Computed values

compound  case  functional  remark  lattice constant b [Å]  height between the outermost atoms [Å]  transverse strain in the plane [%]
molybdenum trisulfide  atomically thin sheet, uniaxial strain εxx = +1.5%, x ∥ shortest lattice vector  DFT (PBE)  doubtful: the cell may not be fully relaxed  6.799  6.954  1.878